DFT results

O-terminated TiN(111) with 1 ML O on the sites of the next N layer and H on 1/3 of the O atoms, reaction O-H* + Ru(dmbd)(CO)3 → O-Ru(CO)3(dmbd·H)* (Ru(dmbd)(CO)3 = tricarbonyl(2,3-dimethylbutadiene)ruthenium), 0.93 nm² cell by r²SCAN+rVV10 -> length of the new H-C bond in the product 1.12 Å, length of the new Ru-O bond in the product 2.21 Å